β-trisilicon tetranitride, Pd interstitial defect (Pd_i); HSE06 (remark: a lower state may be missing; a further charge may be stable; this method missed its lab check); upper limit of the stable charge-state range: 2 e; q_min (lowest stable charge state): -2 e
neutral Mo atom interacting with a neutral Cd atom in vacuum, lowest-energy electronic solution found, vs. two non-interacting atoms; scalar-relativistic LDA (remark: not checked against measurements); interatomic potential energy U(r) at r = 0.35 Å: 8056.3 eV; interatomic potential energy U(r) at r = 0.4 Å: 5530.5 eV; interatomic potential energy U(r) at r = 0.45 Å: 3931.4 eV; interatomic potential energy U(r) at r = 0.5 Å: 2894.7 eV; interatomic potential energy U(r) at r = 0.6 Å: 1661.6 eV; interatomic potential energy U(r) at r = 0.7 Å: 974.7 eV
ruthenium metal (P63/mmc), W diffusion via vacancies, on the Ru sublattice, in a pair with one Ru vacancy; optB86b-vdW on r2SCAN geometries (remark: the same calculation in r2SCAN missed its lab check on differences between solutes); activation energy of diffusion with equilibrium vacancies: 5.20 eV; diffusion activation energy at constant vacancy concentration: 2.26 eV
polar o-Hf0.5Zr0.5O2 with 3.12% of the cations replaced by Zn and 1.56% of the O sites left vacant as compensation, (001) thin film under -2% epitaxial strain, equal biaxial, one Zr16Hf15ZnO63 SQS supercell, single-domain, Cartesian 1 along the longest lattice vector of the polar cell, 3 along +P with fluorite as the zero of polarization; r²SCAN (remark: not checked against measurements); 33 component of the piezoelectric stress tensor e: -0.61 C m⁻²; 31 component of the piezoelectric stress tensor e: -0.96 C m⁻²; 32 component of the piezoelectric stress tensor e: -1.78 C m⁻²; 15 component of the piezoelectric stress tensor e: -0.08 C m⁻²; 24 component of the piezoelectric stress tensor e: 0.78 C m⁻²
gas-phase dissociation OEt⁺ (rearranged) → HCHO⁺ + CH3, parent molecule: ethoxyl radical; ωB97M-V//ωB97X-D3(BJ) (remark: not checked against measurements); dissociation energy at 0 K: 5.08 eV
ion-pair production in the gas phase (e + TaO(NH2) → TaO⁺ + NH2⁻ + e); CCSD(T)//ωB97X-D3(BJ) (remark: not checked against measurements); thermodynamic threshold energy at 0 K: 11.32 eV
amorphous InGaZnO4 (cooled at 270 K/ps), O atom (bonded to 2 In, 1 Ga and 1 Zn; 2.60 Å from the defect) at interstitial H (charge +1; as a hydroxyl; nearest metals In at 2.5 Å, Zn at 2.5 Å, Zn at 2.7 Å, Zn at 2.7 Å and In at 2.7 Å); HSE06 on r2SCAN geometries (remark: such values missed their lab check; a learned potential made the glass); oxygen-17 quadrupolar coupling C_Q: -1.27 MHz
hydroxylated monoclinic ZrO2(-111), with 4.5 bridging OH per nm², MoO2Cl2 adsorbed on a full inhibitor layer of (dimethylamino)trimethylsilane (bound by SiMe3(NMe2) + H* → SiC3H9* + C2H7N; 3.0 per nm²), less one molecule per cell,, 1.33 nm² cell; HSE06-D3(BJ)//r2SCAN+rVV10 (remark: not checked against measurements; includes a rearrangement of the surface); molecular ΔE_ads (negative for binding): -2.25 eV
amorphous In-Ga-O with In:Ga = 1:1, Ga atom (bonded to 4 O; 2.51 Å from the defect) at interstitial H (charge -1; as H on metal; nearest metals Ga at 1.6 Å, Ga at 2.5 Å, Ga at 2.5 Å, In at 2.9 Å and Ga at 3.2 Å); r²SCAN (remark: such values missed their lab check; a learned potential made the glass; usually not the lowest form at this charge); ⁷¹Ga C_Q: -23.4 MHz; EFG asymmetry parameter η: 0.78
single O atom on freestanding 1L h-BN with one V_N defect, the relaxed defect's two sides differ, and one is called the upper; r2SCAN+rVV10 (remark: barely checked against measurements); energy released on binding the free atom at its most stable site: 9.36 eV; energy relative to ½ O2 (at its deepest site): -6.56 eV; energy relative to an adatom on the pristine sheet (at its deepest site): -7.82 eV
gas-phase reaction GaH2Cl → GaH + HCl; PBE0-D3(BJ) (remark: not checked against measurements); enthalpy of activation, ΔH‡, at T = 298 K for one step: 208.4 kJ mol⁻¹; Δ‡S (one step, 298 K, 1 bar): 11 J/(mol K)
amorphous HfO2 surface with an OH density of 6.7 nm⁻², reaction O-H* + Hf(MeCp)2Me(OMe) → O-Hf(MeCp)2(OMe)* + CH4 (Hf(MeCp)2Me(OMe) = methoxo(methyl)bis(methylcyclopentadienyl)hafnium) at a full inhibitor layer of butylphosphonic acid (bound by BuPO3H2 + OH* → PC4H10O3* + H2O; 3.3 per nm²), supercell area of 1.19 nm²; rev-vdW-DF2//r2SCAN+rVV10 (remark: not checked against measurements; a spectator ligand has slipped on or left its metal; one patch of a glass that a learned potential made; the separated products may be too high); energy of the separated products relative to the separated reactants: 0.09 eV
Σ29 (423)[11-2] symmetric tilt grain boundary in CsCl-type NiAl; PBEsol (remark: not checked against measurements); separation energy: 3.23 J/m²
elementary step *HCHO → *HCO + *H on the Ni/Si-terminated (010) facet of NiSi in the cell setting with b < a < c; harmonic transition-state theory on rev-vdW-DF2 (remark: this method missed its lab check on barriers); log10(k1/s⁻¹), forward step, T = 200 °C: 4.7; log10(k1/s⁻¹), forward step, T = 300 °C: 6.1; log10(k1/s⁻¹), forward step, T = 400 °C: 7.1; log₁₀(k_−1/s⁻¹), reverse step, per site with θ = 1 for each reacting adsorbate, T = 300 °C: 8.1; log10 of the fraction of gas-phase collisions with the surface that lead to reaction at 300 °C: 0.0
dissociation step O2(a) → 2 O(a) over Ir(111) with an acac surface density of 1.9 nm⁻², 1.61 nm² cell, acac: acetylacetonate; rev-vdW-DF2 (remark: this method missed its lab check on clean surfaces' barriers; the barrier may be too high, as the path starts above the reactants' lowest state; any barrier to entering the layer is left out); ETS relative to the gas-phase reactant: -1.55 eV
SiHF adsorbed on Ru/Si-terminated CsCl-type RuSi(110); rev-vdW-DF2 (remark: this method missed its lab check); formation energy referenced to gas-phase HF, SiH4 and H2: -2.05 eV
wolfram (Im-3m), O interstitial defect (O_i), most stable position, O coordination: 4 W; r²SCAN (remark: rough, from a coarse k-mesh); relaxation volume: 9.4 Å³
dissociative ionization of gaseous TeO2F2 into TeOF2 + O⁺ + 2 e⁻ by electron impact; r2SCAN-D4//ωB97X-D3(BJ) (remark: not checked against measurements); thermodynamic threshold energy at 0 K: 15.66 eV
bcc molybdenum (110) junction containing 3.6 nitrogen atoms per square nanometre at the interface, stack order bottom → top, close-packed rows ∥; RPBE (remark: the same calculation in r2SCAN missed its lab check; an idealized interface); work of separation W_sep at the weakest plane: 4.12 J/m²
amorphous Al2O3 surface with an OH density of 7.2 nm⁻², reaction O-H* + SiH4 → O-SiH3* + H2, supercell area of 1.11 nm²; rev-vdW-DF2//r2SCAN+rVV10 (remark: r2SCAN+rVV10 missed its lab check on barriers; a higher saddle may lie on the way; an unconfirmed saddle; one patch of a glass that a learned potential made; other bonds change too; the slab has a lower form); transition-state energy relative to the separated reactants: 0.40 eV
scission of CH3CHNCH3* into CH3CNCH3* and H* on Si-terminated MnP-type RhSi(011) (cell axes ordered b < a < c); optB88-vdW//rev-vdW-DF2 (remark: the same calculation in rev-vdW-DF2 missed its lab check); reaction barrier measured from the adsorbed reactant: 0.82 eV; ETS relative to the gas-phase reactant: -0.81 eV
Cu2O(100) with 5.6×10¹⁴ cm⁻² bridging OH (copper native oxide model), reaction MoOCl4 → MoOCl3* + Cl*, 1.43 nm² supercell, gas pressure 10 Pa; transition-state theory on HSE06-D3(BJ)//r2SCAN+rVV10 (remark: r2SCAN+rVV10 missed its lab check on sticking probabilities; a spin crossing wasn't calculated; an electron probably moves on adsorption; its electronic state is in doubt); decadic logarithm of the rate coefficient in s⁻¹ for reaction out of the adsorbed state at 250 °C: 6.4
gas-phase dissociative electron attachment e⁻ + BCl2(Me-amd) → BCl(Me-amd) + Cl⁻, Me-amd: N,N'-dimethylacetamidinato; B2GP-PLYP-D3(BJ)//ωB97X-D3(BJ) (remark: not checked against measurements); thermodynamic threshold energy at 0 K: 0.91 eV
Ge (Fd-3m) with P on 1.85% of the Ge sites (8.1×10²⁰ cm⁻³), periodic array of neutral dopants, at the undoped r2SCAN lattice, no spin-orbit coupling, conduction band edge taken at L; HSE06 on r2SCAN geometries (remark: this method missed its lab check; the band edge that is followed isn't the host's outermost in this method); theoretical energy gap change of the dopant-free host with an equal number of excess electrons in a homogeneous neutralizing background: -0.035 eV